Calculated properties

AgPd$_{14}$Hf (P4/mmm), neutral vacant Pd site (site 3 of 5), 32-site supercell by DFT (r2SCAN) -> average nearest-neighbor outward relaxation at the defect site -0.032 angstrom, largest atomic shift in the host crystal 0.043 angstrom